Simulation summary

formula  space group  case  theory  lowest q = 0 optical phonon frequency ν_opt (minus sign if imaginary) [1/cm]
hexagonal Ba₃SrGa₄Si₄  P-6m2, No. 187  uniaxial [0001] strain of -2.25%, laterally clamped  PBEsol  35.63